Crystal & Symmetry & Theory & D$_{calc}$ [g/cm^3] & Mean distance to the closest neighbouring atom [Å] & a [Å] & c lattice constant [Å] & Average nearest-neighbor distance at the 14-coordinate K site [Å] \\
\hline
LuKTe$_{2}$ & I4/mcm, no. 140 & PBEsol & 5.626 & 3.092 & 8.530 & 7.615 & 3.854 \\